We ran r²SCAN on Ni2CuGe4 (R-3m, #166) (remark: metallic, and in good metals electrons carry most of the heat) and found that its K/G is 2.54, its longitudinal sound velocity v_L is 4.93 km/s, its transverse sound velocity is 2.50 km/s, its average acoustic velocity is 2.81 km/s, its Θ_D is 341 K and its theoretical minimum κ_L is 0.92 W/(m·K).

We ran r²SCAN on Ba2PtZn6Al (R-3m, #166) (remark: metallic, and in good metals electrons carry most of the heat) and found that its K/G is 3.09, its longitudinal sound velocity v_L is 3.60 km/s, its transverse sound velocity is 1.71 km/s, its average acoustic velocity is 1.92 km/s, its Θ_D is 203 K and its theoretical minimum κ_L is 0.49 W/(m·K).

We ran r²SCAN on Sr3Al2TaO9 (P-3m1, #164) (remark: metallic, and in good metals electrons carry most of the heat) and found that its K/G is 1.65, its longitudinal sound velocity v_L is 7.27 km/s, its transverse sound velocity is 4.20 km/s, its average acoustic velocity is 4.67 km/s, its Θ_D is 615 K and its theoretical minimum κ_L is 1.7 W/(m·K).

When Ba2SrHf2O7 (I4/mmm) is calculated with r²SCAN, the K/G is 1.81, the longitudinal sound velocity v_L is 5.63 km/s, the transverse sound velocity is 3.17 km/s, the average acoustic velocity is 3.53 km/s, the Θ_D is 421 K and the theoretical minimum κ_L is 1.1 W/(m·K).

When TbNiAl4 (Cmcm, #63) is calculated with r²SCAN (remark: metallic, and in good metals electrons carry most of the heat), the K/G is 1.51, the longitudinal sound velocity v_L is 5.99 km/s, the transverse sound velocity is 3.55 km/s, the average acoustic velocity is 3.93 km/s, the Θ_D is 455 K and the theoretical minimum κ_L is 1.1 W/(m·K).

We ran r²SCAN on BaLaMnN4 (P21/m, #11) and found that its K/G is 2.55, its longitudinal sound velocity v_L is 4.41 km/s, its transverse sound velocity is 2.24 km/s, its average acoustic velocity is 2.51 km/s, its Θ_D is 291 K and its theoretical minimum κ_L is 0.75 W/(m·K).

When Ba2CaRhO6 (Fm-3m, #225) is calculated with r²SCAN, the K/G is 1.91, the longitudinal sound velocity v_L is 5.86 km/s, the transverse sound velocity is 3.26 km/s, the average acoustic velocity is 3.63 km/s, the Θ_D is 443 K and the theoretical minimum κ_L is 1.2 W/(m·K).

We ran r²SCAN on Zr3NiAl2C (Fd-3m) (remark: metallic, and in good metals electrons carry most of the heat) and found that its K/G is 1.45, its longitudinal sound velocity v_L is 7.08 km/s, its transverse sound velocity is 4.24 km/s, its average acoustic velocity is 4.69 km/s, its Θ_D is 556 K and its theoretical minimum κ_L is 1.4 W/(m·K).